First-principles data

When Pb(In) (6-fold site) in Pt₂In₃ [P-3m1] (1 out of 18) is calculated with PBEsol, the substitution energy E_sub is 1.15 eV.
When Sb(S) (site 5 of 5) in Mg₃Zn₅S₅Te₃ [P3m1] (1 out of 15) is calculated with LDA (remark: doubtful: the moment doesn't fit the electron count, so bands are partly filled on this k-mesh), the total magnetic moment per cell is 0.677 μ_B and the largest atomic spin magnetic moment is 0.235 μ_B.
We ran r²SCAN+rVV10 on Y₂Pt₃PdGa₄ [C222] and found that its D(E) averaged from about 0.4 eV below to about 0.4 eV above EF is 0.498 states/eV per atom.
When the (100) YNbSi surface [P4/nmm] (5.9 Å thick film) is calculated with SOGGA (remark: doubtful: it includes the strain energy of another functional's geometry), the surface energy is 2.09 J/m^2.
When the (010) facet of FeTa₂O₆ (iron(II) tantalate) [C2/m] (7.5 Å thick film) is calculated with r2SCAN, the EA is 2.98 eV.
We ran AM05 on the (101) Ag₃Cu₂ surface [P4/nmm] (8.4 Å thick film) and found that its D(E) averaged from about 0.2 eV below to about 0.2 eV above EF is 0.306 states/eV per atom.
We ran PBEsol on the (11-20) CaScCu₂Ga₂ surface [P-3m1] (6.4 Å thick film) and found that its D(E) averaged from about 0.2 eV below to about 0.2 eV above EF is 0.830 states/eV per atom.
When Au substituting for Rh in Nb6MnRh [Pm-3] (1 in 4) is calculated with HSE06, the D(E) averaged from about 0.4 eV below to about 0.4 eV above EF is 0.592 states/eV per atom.
When the (010) Mg₅SSe₄ surface [Immm] (5.4 Å thick film) is calculated with sX-LDA, the calculated smallest direct gap is 2.854 eV.
We ran PET-MAD-S 1.6 (machine-learned potential) on CaAgAu₃P₂ [Amm2] and found that its heat of formation is -0.37 eV per atom.
We ran N12 on La2Zn6SiGe [Amm2] and found that its heat of formation is -0.51 eV per atom.
We ran r²SCAN+SOC on Mg₂HfGa₅ [I4/mmm] (remark: doubtful: it includes the strain energy of another functional's geometry) and found that its heat of formation is -0.22 eV per atom.
When hexagonal lanthanum oxide is calculated with HSE06, the average electron effective mass is 1.02 m0.
When the (001) SrPtIn surface [P2₁3] (3.5 Å thick film) is calculated with HISS (remark: doubtful: it includes the strain energy of another functional's geometry), the surface energy is 0.79 J/m^2.
When Eu(Ca) in SrCa₂Mg₉ [R-3m] (1 out of 8) is calculated with PBEsol, the a-axis length is 6.215 Å, the unit cell dimension c is 29.60 Å, the average bond length at the dopant site (16 nearest neighbors) is 3.679 Å and the change in cell volume per atom is 0.147 %.
We ran PBEsol on the (101) Y₈InSe₄ surface [I4/m] (7.5 Å thick film) and found that its calculated energy gap is 0.00 eV.
We ran MS1 on Fe₂SN₃ [Pm] (remark: doubtful: it includes the strain energy of another functional's geometry) and found that its energy of mixing ΔE_mix (reference states: FeN₂ and FeS₂, both in space group Pnnm) is 168.0 meV per atom.
We ran PET-MAD-S 1.6 (machine-learned potential) on P(S) (next to 2 Ta and 1 W) in Ta₃WS₆Te₂ [P1] (1 out of 24) (remark: doubtful: it includes the strain energy of another functional's geometry) and found that its substitution energy E_sub is 1.89 eV.
We ran HSE06 on Cs₂PbCl₂Br₂ [I4/mmm] and found that its a-axis length is 5.680 Å, its unit cell dimension c is 18.29 Å, its mass per unit volume is 3.961 g cm⁻³, its average nearest-neighbor distance ⟨dNN⟩ is 3.108 Å and its mean nearest-neighbor distance dNN(Br) is 3.012 Å.
We ran r2SCAN on the (10-10) Mn₂AlO₆ surface [P-31m] (16.3 Å thick film) and found that its D(E) averaged from about 0.2 eV below to about 0.2 eV above EF is 0.391 states/eV per atom, its spin polarisation of the electronic states near the Fermi level is 99.96 % and its largest atomic spin magnetic moment is 2.498 μ_B.
When the (010) CoPt₃Ni₃ surface [Imm2] (5.4 Å thick film) is calculated with PBEsol, the calculated energy gap is 0.00 eV.
We ran PBEsol on Os(Fe) in FeNiZn₂ [P4mm] (1 out of 8) and found that its D(E) averaged from about 0.4 eV below to about 0.4 eV above EF is 0.568 states/eV per atom, its spin polarisation of the electronic states near the Fermi level is -14.27 %, its total magnetic moment per cell is 19.45 μ_B and its largest atomic spin magnetic moment is 2.450 μ_B.
We ran HSE06 on the (001) RhPt₂Bi₄ surface [C2/m] (18.2 Å thick film) and found that its work function is 4.27 eV.
We ran PET-OMat-S (machine-learned potential) on the (10-10) Sc₂Fe₃Al surface [P6₃/mmc] (8.6 Å thick film) and found that its surface energy is 1.82 J/m^2.